Computed values

Compound  Space group  System  Theory  Remark  Result  measured
Sc3BSn  Pm-3m, cubic  C_B center, 25% C doping  DFT (PBEsol)  -  calculated energy gap between occupied and unoccupied states 0.000 eV  -
Ni3Pt3Fe7Mn  P4mm, tetragonal  -  optPBE-vdW  -  D(E) averaged from about 0.4 eV below to about 0.4 eV above E_F 0.948 states/eV per atom; spin polarisation near the Fermi level -37.99 %; largest atomic spin magnetic moment 3.062 μ_B  -
Cu5AgCo(11-20) slab  R3m, rhombohedral  5.2 Å thick layer  r2SCAN meta-GGA  -  electron work function 4.32 eV  -
cubic BiKO3  Pn-3, cubic  -  SCAN+rVV10  -  calculated widest gap in the density of states around E_F 1.053 eV; calculated energy gap between occupied and unoccupied states 1.053 eV  BiKO3 (phase not stated): band gap 2.04 eV
MgBa(101) slab  P4/mmm, tetragonal  12.1 Å thick layer  r2SCAN meta-GGA  -  D(E) averaged from about 0.2 eV below to about 0.2 eV above E_F 1.018 states/eV per atom  -
Al4NiIrRu4(110) slab  P4mm, tetragonal  8.3 Å thick layer  HSE06 hybrid DFT  -  D(E) averaged from about 0.2 eV below to about 0.2 eV above E_F 0.585 states/eV per atom  -
IrCoLaGe2(100) slab  I-4m2, tetragonal  6.1 Å thick layer  HSE06 hybrid DFT  -  calculated bandgap 0.00 eV  -
Te3SeO8  Pm, monoclinic  -  G0W0+BSE  -  lowest direct exciton binding energy 0.564 eV; lowest optically allowed excitonic transition energy 4.505 eV; threshold energy for strong absorption (10 per micrometer) 4.334 eV; optical reflectivity at a wavelength of 589 nm 15.01 %; n(589 nm) 2.264  -
LiVSe2  R3m  Fe substituting for V, 1 in 7  DFT (PBEsol)  doubtful: the cells may be in different spin or electronic states, so their differences needn't come from the stated change  substitution energy E_sub 2.46 eV  -
AlCuF6  R-3, rhombohedral  -  HSE06 hybrid DFT  -  calculated widest gap in the density of states around E_F 6.332 eV; calculated energy gap between occupied and unoccupied states 3.649 eV; largest atomic spin magnetic moment 1.274 μ_B  -
GaAgSe2O8  C2/m, monoclinic  S_Se center, substituted fraction x = 1/8  r2SCAN meta-GGA  -  a-axis lattice constant 8.114 angstrom; unit-cell edge length b 5.370 angstrom; lattice parameter c 7.272 angstrom; ⟨d⟩ from the doped site to its 4 NNs 1.484 angstrom; volumetric strain based on volume per atom -0.857 %  -
InTi5(100) slab  Cmmm, orthorhombic  8.2 Å thick layer  DFT (PBEsol)  -  surface energy per unit area 1.87 J/m²  -
BaIr2Sn2  Cmme  Rh substituting for Ir (4-fold site), 1 in 12  DFT (PBEsol)  -  D(E) averaged from about 0.4 eV below to about 0.4 eV above E_F 0.604 states/eV per atom  -
perovskite NiLaO3  R-3c, rhombohedral  Ru_Ni center, 12.5% Ru doping  HSEsol  doubtful  D(E) averaged from about 0.4 eV below to about 0.4 eV above E_F 0.000 states/eV per atom  -
Nb2FeO6(010) slab  C2/m, monoclinic  3.7 Å thick layer  PBEsol+DMFT  -  maximum dynamically screened moment of a d shell in the paramagnetic state 3.851 μ_B; largest instantaneous d-shell magnetic moment 3.874 μ_B  -
Al4Ag2Ni  I4mm, tetragonal  -  DFT-LDA  -  D(E) averaged from about 0.4 eV below to about 0.4 eV above E_F 0.384 states/eV per atom  -
ZnNiCoHf  F-43m, cubic  -  r²SCAN+rVV10  -  D(E) averaged from about 0.4 eV below to about 0.4 eV above E_F 0.666 states/eV per atom  -
RbCsH2Cl4  I422, tetragonal  -  SCAN+rVV10  -  mean atomic volume 27.2 Å³ per atom  -
S  P32, trigonal  Pt_S center (site 1 of 2), substituted fraction x = 1/27  r²SCAN+D3(BJ)+SOC  -  calculated widest gap in the density of states around E_F 1.574 eV; calculated energy gap between occupied and unoccupied states 1.574 eV  undoped S (Fddd): band gap 2.6 eV (300 K)
ZnPdLa4  P4/mcc, tetragonal  Au_Pd center, substituted fraction x = 1/4  DFT (PBEsol)  -  a-axis lattice constant 7.451 angstrom; lattice parameter c 5.967 angstrom; ⟨d⟩ from the doped site to its 10 NNs 3.129 angstrom; volumetric strain based on volume per atom 0.265 %  -
CoRuCaSi2(100) slab  I-4m2, tetragonal  6.0 Å thick layer  WC  -  electron work function 3.88 eV  -
Bi2O2Te  I4/mmm  Cu substituting for Bi, 1 in 10  PBEsol+DMFT  -  maximum dynamically screened moment of a d shell in the paramagnetic state 0.844 μ_B; largest instantaneous d-shell magnetic moment 0.941 μ_B  -
CaF2  Fm-3m, cubic  W_Ca center, substituted fraction x = 1/8  DFT (PBEsol)  -  total spin moment m_s of the cell 4 μ_B  -
VSeSH  Pm  -  r²SCAN+D3(BJ)  doubtful  electron effective mass m* 0.90 m0  -